Simulation summary

Within r2SCAN, PbTi3O7 (P21/m) is found to have a constant-volume temperature coefficient of the bandgap at 300 K of -0.44 meV/K, an electron-phonon zero-point renormalization of the band gap (fixed lattice) of -507 meV and a fixed-lattice el-ph ΔE$_g$(300 K) including ZPR of -575 meV.

Within r2SCAN, skutterudite iridium triantimonide is found to have a lattice dilation term of the bandgap temperature coefficient at 300 K of -0.09 meV/K, a thermal-expansion term of the zero-point band-gap renormalisation of -11 meV and a thermal expansion contribution to the band gap renormalization at 300 K (including zero-point expansion) of -29 meV.

rutile SnO2 (P42/mnm) was studied in r2SCAN, where its lattice dilation term of the bandgap temperature coefficient at 300 K equals -0.14 meV/K, its thermal-expansion term of the zero-point band-gap renormalisation equals -75 meV and its thermal expansion contribution to the band gap renormalization at 300 K (including zero-point expansion) equals -93 meV.

InAlSb2 (I-42d) was studied in r2SCAN, where its bandgap temperature coefficient dE_g/dT at 300 K equals -0.39 meV/K, its zero-point renormalization of the band gap equals -53 meV, its E$_g$(300 K) − E$_g$(static lattice) equals -137 meV, its band gap shift ΔE$_g$ at 300 K relative to 0 K equals -84 meV and its average high-frequency dielectric constant ε$_∞$ equals 12.00.

Within r2SCAN, gamma-manganese tetraphosphide is found to have a bandgap temperature coefficient dE_g/dT at 300 K of -0.32 meV/K, a zero-point renormalization of the band gap of -102 meV, an E$_g$(300 K) − E$_g$(static lattice) of -152 meV, a band gap shift ΔE$_g$ at 300 K relative to 0 K of -50 meV and an average high-frequency dielectric constant ε$_∞$ of 16.90.

Ga$_4$GeSb$_2$Se (#121) was studied in r2SCAN, where its lattice dilation term of the bandgap temperature coefficient at 300 K equals -0.12 meV/K, its thermal-expansion term of the zero-point band-gap renormalisation equals -18 meV and its thermal expansion contribution to the band gap renormalization at 300 K (including zero-point expansion) equals -42 meV.

Mg2Si (Fm-3m) was studied in r2SCAN, where its constant-volume temperature coefficient of the bandgap at 300 K equals -0.17 meV/K, its electron-phonon zero-point renormalization of the band gap (fixed lattice) equals -44 meV and its fixed-lattice el-ph ΔE$_g$(300 K) including ZPR equals -75 meV.

Within r2SCAN, BeCu$_2$S$_4$Si (#121) is found to have a lattice dilation term of the bandgap temperature coefficient at 300 K of 0.04 meV/K, a thermal-expansion term of the zero-point band-gap renormalisation of 9 meV and a thermal expansion contribution to the band gap renormalization at 300 K (including zero-point expansion) of 16 meV.